GaFePt2 (space group I4/mmm) was studied in DFT (r2SCAN), where its bulk elastic modulus equals 210 GPa.